Calculated properties

Compound, Space group, Method, Electron effective mass [m_0]
H4MgCdO4, P1, mTASK, 0.44